Mg solutes at the symmetric Σ7 (21-30)[0001] tilt boundary in hcp Ru, occupying Ru lattice sites, 1.64 solutes per nm² by r2SCAN -> minimum Mg-Ru distance 2.72 Å, Bader charge on the magnesium solute 1.61 e, Δδn (normal expansion, relative to clean GB) 0.06 Å